Compound & System & Theory & Remark & Formation energy at the electrode's Fermi level (against N2 molecules) [eV] \\
\hline
N interstitial in a TiN(001)/monoclinic ZrO$_{2}$(010)/TiN(001) stack & 2.0 Å from the electrode's outer plane at interface 1, 9.2×10¹³ per cm² & DFT (PBEsol) & one site in one model; the defect moves or rebonds away from this site; not checked against measurements & -2.24 \\